DFT results

AuPt (P6̄m2), ε_biax = +1.5% in the (0001) plane | EAM (force field) (remark: without LO-TO splitting) | highest-frequency Γ mode without LO–TO splitting 142 cm^-1
Ba₂SrPBi (P4/mmm) | DFT (LDA) (remark: without LO-TO splitting) | highest-frequency Γ mode without LO–TO splitting 243 cm^-1
antiperovskite Ca3PbO (Pm-3m), at 2 GPa | DFT-PBE (remark: without LO-TO splitting) | highest-frequency Γ mode without LO–TO splitting 285 cm^-1
GaInN₂ (P3m1), uniaxially strained by +1.2% along [0001] | DFT-PBEsol (remark: without LO-TO splitting) | highest-frequency Γ mode without LO–TO splitting 637 cm^-1